Computed values

Calculations on Cd3PbSe2Te2 [Amm2] with HSEsol yield a calculated band gap E_g of 1.5 eV.